Simulation summary

Within HSE06 hybrid DFT, the V_Zn-V_O associate in ZnGaInO4 (P2/m, No. 10) (Ga and Zn ordered in rows, charge +1, spin 1/2, on the O site with 2 Ga and 2 Zn at a mean 1.99 Å, about C1 symmetry, nucleus: Zn with 4 O at 1.96 to 2.03 Å, 4.41 Å from the atom with the most spin) is found to have a C_Q(⁶⁷Zn) of 8.41 MHz, a η_Q of 0.15, a spin density integrated over the atom's Voronoi cell of 0.002 electrons, a s-orbital spin population in the atom's PAW sphere of -0.001 electrons and a d-orbital spin population in the atom's PAW sphere of 0.003 electrons. Within HSE06 hybrid DFT, the N_O-Cu_Zn associate in wurtzite ZnO (P63mc, No. 186) (charge +2, spin 1, about Cs symmetry, nucleus: Zn with 3 O at 1.95 Å and 1 N at 2.13 Å, 2.13 Å from the atom with the most spin) is found to have a C_Q(⁶⁷Zn) of 32.9 MHz, a η_Q of 0.13, a spin density integrated over the atom's Voronoi cell of 0.020 electrons, a s-orbital spin population in the atom's PAW sphere of 0.002 electrons, a PAW-sphere p spin population of the atom of 0.005 electrons and a d-orbital spin population in the atom's PAW sphere of 0.010 electrons.